Calculated properties

formula & space group & system & theory & result \\
\hline
AlAs2Ga & R3m, No. 160 & fixed GaAlP2 cell & DFT-PBEsol & mean NN distance 2.369 Å; avg. NN distance at the As site (4 neighbors) 2.370 Å \\
Se5Sn3Te & P3m1, No. 156 & fixed Pt3TeSe5 cell & PBE+D3(BJ) & mean NN distance 2.678 Å; avg. NN distance at the Sn site (6 neighbors) 2.687 Å \\
Hg2S3SeZn2 & Pm, No. 6 & fixed Cd2Zn2S3Se cell & DFT-PBE & mean NN distance 2.433 Å; avg. NN distance at the Hg site (4 neighbors) 2.579 Å \\
LaPt2Si2 & P4/nmm, No. 129 & +3.6% shear, axes [001] and [110] & DFT-PBE & mean NN distance 2.621 Å; min. Pt–1NN distance 2.461 Å; distance from platinum to the furthest atom in its first coordination sphere 2.533 Å \\
delta-molybdenum mononitride & P6_3mc, No. 186 & under biaxial strain of +1.6% in the (0001) plane, other dimensions fixed & DFT-r2SCAN & mean NN distance 2.156 Å; min. Mo–1NN distance 2.145 Å; distance from molybdenum to the furthest atom in its first coordination sphere 2.246 Å \\
chromite (FeCr2O4) & - & under uniaxial strain of +2% in the [110] direction, other dimensions fixed & DFT-PBEsol & mean NN distance 1.970 Å; min. O–1NN distance 1.960 Å; distance from oxygen to the furthest atom in its first coordination sphere 1.998 Å \\
CdMgSe2 & R3m, No. 160 & fixed MgCdS2 cell & DFT-PBE & mean NN distance 2.495 Å; avg. NN distance at the Se site (4 neighbors) 2.518 Å \\
AuBS2 & I-42d & on the lattice of AgBS2 & DFT-PBE & mean NN distance 2.111 Å; avg. NN distance at the Au site (4 neighbors) 2.548 Å \\
Cu10HfSr & P6/mmm, No. 191 & under biaxial strain of +1.5% in the (10-10) plane, other dimensions fixed & DFT-PBEsol & mean NN distance 2.535 Å; min. Hf–1NN distance 2.849 Å; distance from hafnium to the furthest atom in its first coordination sphere 3.205 Å \\
Cd3Se4Zn & Pm, No. 6 & under uniaxial strain of +2.4% in the [100] direction, other dimensions fixed & DFT-r2SCAN & mean NN distance 2.578 Å; min. Zn–1NN distance 2.485 Å; distance from zinc to the furthest atom in its first coordination sphere 2.533 Å \\
W3MoO12 & Pmm2 & +1.6% biaxial strain in the (001) plane, other dimensions held & DFT-PBEsol & mean NN distance 1.833 Å; min. W–1NN distance 1.757 Å; distance from tungsten to the furthest atom in its first coordination sphere 1.920 Å \\
HfZrS2Se2 & - & sheet, +1% biaxial strain in its plane & DFT-PBE & mean NN distance 2.605 Å; height difference Δz between the highest and lowest atoms 2.995 Å; min. Se–1NN distance 2.695 Å; distance from selenium to the furthest atom in its first coordination sphere 2.721 Å \\
CuGaN2Rb & P-4m2, No. 115 & under uniaxial strain of +3% in the [001] direction, other dimensions fixed & DFT (LDA) & mean NN distance 2.197 Å; min. Ga–1NN distance 1.999 Å; distance from gallium to the furthest atom in its first coordination sphere 1.999 Å \\
hafnium titanate (HfTiO4) & P-4m2, No. 115 & fixed HfZrO4 cell & DFT-PBE & mean NN distance 2.013 Å; avg. NN distance at the Ti site (4 neighbors) 1.994 Å \\
LaPdSb2 & P4/nmm, No. 129 & fixed LaAgSb2 cell & DFT-PBEsol & mean NN distance 2.941 Å; avg. NN distance at the Pd site (8 neighbors) 2.890 Å \\
GeN2OSi & Cm, No. 8 & under biaxial strain of -2.4% in the (100) plane, other dimensions fixed & DFT-PBE & mean NN distance 1.719 Å; distance from germanium to the furthest atom in its first coordination sphere 1.842 Å \\
W2TaS5Se & - & sheet & DFT-PBE & mean NN distance 2.439 Å; height difference Δz between the highest and lowest atoms 3.301 Å; unit cell dimension a 3.274 Å; b-axis lattice constant 17.01 Å; avg. NN distance at the Ta site (6 neighbors) 2.487 Å \\
hexagonal niobium disilicide & - & under uniaxial strain of +3% in the [1-100] direction, other dimensions fixed & DFT-PBEsol & mean NN distance 2.580 Å; min. Nb–1NN distance 2.608 Å; distance from niobium to the furthest atom in its first coordination sphere 2.901 Å \\
CdZnO2 & P3m1 & +1.5% biaxial strain in the (0001) plane, other dimensions held & DFT-PBEsol & mean NN distance 2.049 Å; min. Zn–1NN distance 1.955 Å; distance from zinc to the furthest atom in its first coordination sphere 2.060 Å \\
AlO6ScY2 & P4/mmm, No. 123 & fixed Bi2ScAlO6 cell & DFT-PBE & mean NN distance 2.078 Å; avg. NN distance at the Y site (12 neighbors) 2.784 Å \\
Ni2Cu3Al3 & P-6m2 & on the lattice of Pt2Cu3Al3 & DFT-PBE & mean NN distance 2.492 Å; avg. NN distance at the Ni site (11 neighbors) 2.655 Å \\
Sr2SnTiO6 & I4/m & -1.5% biaxial strain in the (100) plane, other dimensions held & DFT-PBEsol & mean NN distance 2.068 Å; min. Ti–1NN distance 1.928 Å; distance from titanium to the furthest atom in its first coordination sphere 1.942 Å \\
heazlewoodite (nickel subsulfide) & - & under uniaxial strain of -2.4% in the [11-20] direction, other dimensions fixed & DFT-PBEsol & mean NN distance 2.184 Å; min. Ni–1NN distance 2.183 Å; distance from nickel to the furthest atom in its first coordination sphere 2.485 Å \\
titanium dioxide (TiO2) & Pnma, No. 62 & under biaxial strain of +4.5% in the (010) plane, other dimensions fixed & DFT-PBEsol & mean NN distance 1.887 Å \\
HfMo3WZr & R3m, No. 160 & under biaxial strain of +3% in the (0001) plane, other dimensions fixed & DFT-PBEsol & mean NN distance 2.846 Å; min. Hf–1NN distance 3.150 Å; distance from hafnium to the furthest atom in its first coordination sphere 3.338 Å \\
CdSiAs2 & I-42d & on the lattice of ZnSiAs2 & DFT-PBEsol & mean NN distance 2.352 Å; avg. NN distance at the Cd site (4 neighbors) 2.524 Å \\
S3SeZr2 & - & two-dimensional (2D) nanosheet, fixed Mo2S3Se cell & DFT-r2SCAN & mean NN distance 2.441 Å; height difference Δz between the highest and lowest atoms 3.535 Å; avg. NN distance at the Zr site (6 neighbors) 2.535 Å \\
3R delafossite CuO2Y & - & +4.5% shear, axes [0001] and [1-100] & DFT-PBEsol & mean NN distance 1.923 Å; min. Y–1NN distance 2.268 Å; distance from yttrium to the furthest atom in its first coordination sphere 2.269 Å \\
AuMnP & P-62m, No. 189 & fixed MnNiP cell & DFT-PBEsol & mean NN distance 2.177 Å; avg. NN distance at the Au site (4 neighbors) 2.222 Å \\
TaNbMo2P4 & Imm2 & +1.6% biaxial strain in the (100) plane, other dimensions held & DFT-PBE & mean NN distance 2.511 Å; min. Mo–1NN distance 2.494 Å; distance from molybdenum to the furthest atom in its first coordination sphere 2.505 Å \\
cementite-type nickel carbide & - & under uniaxial strain of +3.6% in the [001] direction, other dimensions fixed & DFT-r2SCAN & mean NN distance 1.939 Å; min. Ni–1NN distance 1.928 Å; distance from nickel to the furthest atom in its first coordination sphere 1.993 Å \\
GaS4V & Cmcm, No. 63 & under biaxial strain of +1.6% in the (001) plane, other dimensions fixed & DFT-PBEsol & mean NN distance 2.186 Å; min. V–1NN distance 2.071 Å; distance from vanadium to the furthest atom in its first coordination sphere 2.242 Å \\